First-principles data

Formula, Space group, Case, Functional, Remark, Result
c-silicon, -, "defect pair of substitutional boron and a chromium interstitial defect, net spin moment: 4 μB for charge +1, 5 μB for charge 0", HISS, such values missed their lab check, "lattice relaxation energy in charge state +1, starting from the relaxed structure of charge state 0 0.04 eV; Huang–Rhys factor in charge state +1, starting from the geometry of charge state 0 1.5; effective vibrational quantum ħΩ at charge +1 along the generalized coordinate Q between charge states +1 and 0 26 meV; lattice relaxation energy in charge state 0, starting from the relaxed structure of charge state +1 0.04 eV; Huang–Rhys factor in charge state 0, starting from the geometry of charge state +1 1.4; effective vibrational quantum ħΩ at charge 0 along the generalized coordinate Q between charge states +1 and 0 25 meV"
wurtzite gallium(III) nitride, No. 186, "defect pair of a germanium substitutional on gallium and interstitial nitrogen, net spin moment: 1 μB for charge +1, 0 μB for charge 0", DFT-HSE06, such values missed their lab check, "lattice relaxation energy in charge state +1, starting from the relaxed structure of charge state 0 0.81 eV; Huang–Rhys factor in charge state +1, starting from the geometry of charge state 0 20; effective vibrational quantum ħΩ at charge +1 along the generalized coordinate Q between charge states +1 and 0 35 meV; lattice relaxation energy in charge state 0, starting from the relaxed structure of charge state +1 0.79 eV; Huang–Rhys factor in charge state 0, starting from the geometry of charge state +1 21; effective vibrational quantum ħΩ at charge 0 along the generalized coordinate Q between charge states +1 and 0 34 meV"
rutile stannic oxide, No. 136, "nitrogen substitutional on oxygen, net spin moment: 0 μB for charge +5, 1 μB for charge +4", DFT-HSE06, it has rearranged away from the named sites; the same atoms are lower as another defect; an unsure charge correction; such values missed their lab check, "lattice relaxation energy in charge state +5, starting from the relaxed structure of charge state +4 1.54 eV; Huang–Rhys factor in charge state +5, starting from the geometry of charge state +4 53; effective vibrational quantum ħΩ at charge +5 along the generalized coordinate Q between charge states +5 and +4 26 meV; lattice relaxation energy in charge state +4, starting from the relaxed structure of charge state +5 1.62 eV; Huang–Rhys factor in charge state +4, starting from the geometry of charge state +5 52; effective vibrational quantum ħΩ at charge +4 along the generalized coordinate Q between charge states +5 and +4 28 meV"
tetragonal SrTiO3, I4/mcm, "Ru on Ti's site, net spin 2 μB at charge 0 and 1 μB at charge -1", DFT-HSE06, depends on the cell's size; may include a distortion of the host itself; such values missed their lab check, "lattice relaxation energy in charge state 0, starting from the relaxed structure of charge state -1 0.82 eV; Huang–Rhys factor in charge state 0, starting from the geometry of charge state -1 14; effective vibrational quantum ħΩ at charge 0 along the generalized coordinate Q between charge states 0 and -1 47 meV; lattice relaxation energy in charge state -1, starting from the relaxed structure of charge state 0 0.83 eV; Huang–Rhys factor in charge state -1, starting from the geometry of charge state 0 14; effective vibrational quantum ħΩ at charge -1 along the generalized coordinate Q between charge states 0 and -1 49 meV"
β-silicon nitride, No. 176, "defect pair of a silicon antisite on the nitrogen site and a hydrogen interstitial defect, N site surrounded by 3 Si atoms averaging 1.74 Å away, m_tot(q = 0) = 0 μB, m_tot(q = -1) = 1 μB", DFT-r2SCAN, one charge is never the lowest (negative U); from an extrapolated curve; such values missed their lab check, "lattice relaxation energy in charge state -1, starting from the relaxed structure of charge state 0 1.08 eV"
alpha-quartz silicon dioxide, -, "defect pair of a carbon substitutional on oxygen and a copper interstitial defect, M_tot = 1 μ_B at q = 0, M_tot = 0 μ_B at q = -1, metastable state at q = -1", DD-r2SCAN, such values missed their lab check, "lattice relaxation energy in charge state 0, starting from the relaxed structure of charge state -1 1.09 eV; Huang–Rhys factor in charge state 0, starting from the geometry of charge state -1 22; effective vibrational quantum ħΩ at charge 0 along the generalized coordinate Q between charge states 0 and -1 39 meV; lattice relaxation energy in charge state -1, starting from the relaxed structure of charge state 0 1.05 eV; Huang–Rhys factor in charge state -1, starting from the geometry of charge state 0 22; effective vibrational quantum ħΩ at charge -1 along the generalized coordinate Q between charge states 0 and -1 38 meV"
bixbyite yttrium(III) oxide, -, "manganese substitutional on yttrium, Y site surrounded by 6 O atoms averaging 2.28 Å away, m_tot(q = +2) = 4 μB, m_tot(q = +1) = 3 μB", HISS, the same atoms are lower as another defect; such values missed their lab check, "lattice relaxation energy in charge state +2, starting from the relaxed structure of charge state +1 1.23 eV; Huang–Rhys factor in charge state +2, starting from the geometry of charge state +1 33; effective vibrational quantum ħΩ at charge +2 along the generalized coordinate Q between charge states +2 and +1 32 meV; lattice relaxation energy in charge state +1, starting from the relaxed structure of charge state +2 1.39 eV; Huang–Rhys factor in charge state +1, starting from the geometry of charge state +2 36; effective vibrational quantum ħΩ at charge +1 along the generalized coordinate Q between charge states +2 and +1 35 meV"
rutile germanium oxide, No. 136, "cadmium substitutional on germanium, net spin moment: 2 μB for charge 0, 1 μB for charge -1", HISS, such values missed their lab check, "lattice relaxation energy in charge state 0, starting from the relaxed structure of charge state -1 0.75 eV; Huang–Rhys factor in charge state 0, starting from the geometry of charge state -1 10; effective vibrational quantum ħΩ at charge 0 along the generalized coordinate Q between charge states 0 and -1 62 meV; lattice relaxation energy in charge state -1, starting from the relaxed structure of charge state 0 0.80 eV; Huang–Rhys factor in charge state -1, starting from the geometry of charge state 0 11; effective vibrational quantum ħΩ at charge -1 along the generalized coordinate Q between charge states 0 and -1 66 meV"
sapphire (aluminium oxide), -, "defect pair of a fluorine substitutional on oxygen and a hydrogen interstitial defect, M_tot = 0 μ_B at q = +2, M_tot = 1 μ_B at q = +1, metastable state at q = +2", DFT-HSE06, one charge is never the lowest (negative U); the pair isn't bound at some charges; from an extrapolated curve; such values missed their lab check, "lattice relaxation energy in charge state +1, starting from the relaxed structure of charge state +2 4.41 eV"
C, Fd-3m, "Nb on C's site, net spin 1 μB at charge 0 and 2 μB at charge -1", DFT-HSE06, such values missed their lab check, "lattice relaxation energy in charge state 0, starting from the relaxed structure of charge state -1 0.05 eV; Huang–Rhys factor in charge state 0, starting from the geometry of charge state -1 0.70; effective vibrational quantum ħΩ at charge 0 along the generalized coordinate Q between charge states 0 and -1 71 meV; lattice relaxation energy in charge state -1, starting from the relaxed structure of charge state 0 0.06 eV; Huang–Rhys factor in charge state -1, starting from the geometry of charge state 0 0.74; effective vibrational quantum ħΩ at charge -1 along the generalized coordinate Q between charge states 0 and -1 76 meV"
wurtzite ZnO, P63mc, "P on O's site, net spin 0 μB at charge +7 and 1 μB at charge +6", DD-r2SCAN, it has rearranged away from the named sites; the same atoms are lower as another defect; an unsure charge correction; such values missed their lab check, "lattice relaxation energy in charge state +7, starting from the relaxed structure of charge state +6 1.38 eV"
bixbyite In2O3, Ia-3, "Cd on In's site, on the In site with 6 O neighbours at a mean 2.19 Å, net spin 1 μB at charge 0 and 0 μB at charge -1", DFT-r2SCAN, from an extrapolated curve; such values missed their lab check, "lattice relaxation energy in charge state 0, starting from the relaxed structure of charge state -1 0.44 eV; Huang–Rhys factor in charge state 0, starting from the geometry of charge state -1 9.7"
zinc-blende gallium(III) arsenide, -, "tantalum substitutional on gallium, net spin moment: 0 μB for charge +2, 1 μB for charge +1", DFT-r2SCAN, such values missed their lab check, "lattice relaxation energy in charge state +2, starting from the relaxed structure of charge state +1 0.10 eV; Huang–Rhys factor in charge state +2, starting from the geometry of charge state +1 4.7; effective vibrational quantum ħΩ at charge +2 along the generalized coordinate Q between charge states +2 and +1 20 meV; lattice relaxation energy in charge state +1, starting from the relaxed structure of charge state +2 0.10 eV; Huang–Rhys factor in charge state +1, starting from the geometry of charge state +2 4.6; effective vibrational quantum ħΩ at charge +1 along the generalized coordinate Q between charge states +2 and +1 20 meV"
monoclinic hafnium dioxide, -, "defect pair of a barium substitutional on hafnium and a vacant oxygen site, O site surrounded by 3 Hf atoms averaging 2.08 Å away, m_tot(q = 0) = 0 μB, m_tot(q = -1) = 1 μB", HISS, such values missed their lab check, "lattice relaxation energy in charge state 0, starting from the relaxed structure of charge state -1 1.40 eV; Huang–Rhys factor in charge state 0, starting from the geometry of charge state -1 53; effective vibrational quantum ħΩ at charge 0 along the generalized coordinate Q between charge states 0 and -1 22 meV; lattice relaxation energy in charge state -1, starting from the relaxed structure of charge state 0 1.45 eV; Huang–Rhys factor in charge state -1, starting from the geometry of charge state 0 49; effective vibrational quantum ħΩ at charge -1 along the generalized coordinate Q between charge states 0 and -1 26 meV"
cubic boron arsenide, No. 216, nitrogen substitutional on arsenic, r2SCAN with HSE06 band edges, "unreliable, as a larger cell changes the relaxation energy greatly", reorganization energy for hole capture by the q = -1 defect 0.51 eV; average vibrational quantum for hole capture by a center of charge -1 43 meV
monoclinic gallia, -, "defect pair of a vacant gallium site and a hydrogen interstitial defect, Ga site surrounded by 4 O atoms averaging 1.84 Å away, m_tot(q = +2) = 2 μB, m_tot(q = +1) = 1 μB", DFT-r2SCAN, the same atoms are lower as another defect; such values missed their lab check, "lattice relaxation energy in charge state +1, starting from the relaxed structure of charge state +2 2.21 eV"